Calculated properties

revTPSS gives MgGa2Te4 (Ama2, no. 40) (remark: doubtful: it includes the strain energy of another functional's geometry) a formation energy of -0.44 eV per atom. BEEF-vdW gives Hf2TiGe2 (P4/mbm, no. 127) a formation energy of -0.64 eV per atom. DFT-HSE06 gives CsSbSeTe (R3m, no. 160) a formation energy of -0.62 eV per atom. DFT-r2SCAN predicts that ScCu4P2 (P4_2/mnm, no. 136) has a formation energy of -0.54 eV per atom.